DFT results

compound, symmetry, functional, result, measured
tetragonal GaN, "P4/nmm, tetragonal", r2SCAN+rVV10, density ρ 5.77 g/cm^3; formation energy with respect to competing phases 792 meV per atom; atomisation energy per atom 3.83 eV/atom, "GaN (P63mc): cohesive energy = 901 kJ/mol (heats of formation); GaN (wurtzite, P63mc): density = 6.15 g/cm³"
trigonal GeTe, "P3m1, trigonal", rev-vdW-DF2, density ρ 5.85 g/cm^3; formation energy with respect to competing phases 32 meV per atom, GeTe (R3m): density = 6.2 g/cm³ (approximate)
orthorhombic Bi3SnO7, "C2221, orthorhombic", r2SCAN+rVV10, density ρ 8.95 g/cm^3; formation energy with respect to competing phases 65 meV per atom; atomisation energy per atom 4.24 eV/atom, -
hexagonal BaGaC3, "P6/mmm, hexagonal", r2SCAN+rVV10, density ρ 4.86 g/cm^3; formation energy with respect to competing phases -24 meV per atom; atomisation energy per atom 5.99 eV/atom; density of states at the Fermi energy 0.33 per eV per atom, -
La32NTe23, I-4, r2SCAN+rVV10, density ρ 7.05 g/cm^3; formation energy with respect to competing phases 65 meV per atom; atomisation energy per atom 5.04 eV/atom; density of states at the Fermi energy 0.39 per eV per atom, -
rhombohedral Ba4Cu3Si5, "R3, rhombohedral", vdW-DF-cx, density ρ 5.11 g/cm^3; density of states at the Fermi energy 0.63 per eV per atom, -
orthorhombic TiWBC, "Cmcm, orthorhombic", r²SCAN, density ρ 10.17 g/cm^3; formation energy with respect to competing phases 8 meV per atom; atomisation energy per atom 7.33 eV/atom; density of states at the Fermi energy 0.29 per eV per atom, -
orthorhombic BiReO5, "P212121, orthorhombic", r²SCAN, density ρ 6.29 g/cm^3; formation energy with respect to competing phases -14 meV per atom; atomisation energy per atom 5.04 eV/atom, -
CaGdTl2, Fm-3m, r²SCAN, density ρ 8.91 g/cm^3; formation energy with respect to competing phases 37 meV per atom; atomisation energy per atom 3.04 eV/atom; density of states at the Fermi energy 0.68 per eV per atom, -
hexagonal Tc3N, "P6322, hexagonal", r²SCAN, density ρ 10.44 g/cm^3; formation energy with respect to competing phases 216 meV per atom; atomisation energy per atom 5.87 eV/atom; density of states at the Fermi energy 0.86 per eV per atom, -
tetragonal Mg24Zn4PdV3O32, "I4/mmm, tetragonal", r2SCAN+U, density ρ 4.38 g/cm^3; formation energy with respect to competing phases 112 meV per atom; density of states at the Fermi energy 0.17 per eV per atom, -
Ti8Ga2C4Sb3, R3m, r²SCAN, density ρ 5.37 g/cm^3; formation energy with respect to competing phases 59 meV per atom; atomisation energy per atom 5.50 eV/atom; density of states at the Fermi energy 0.32 per eV per atom, -